Formula; Space group; System; Method; Net spin on the atom (in its Voronoi cell) [electrons]
monoclinic hafnia; P21/c; substitutional Rh on the Hf site, charge 0, spin 1/2, about C1 symmetry, nucleus: Hf with 7 O at 2.04 to 2.22 Å, 3.17 Å from the atom with the most spin; DFT-HSE06; 0.001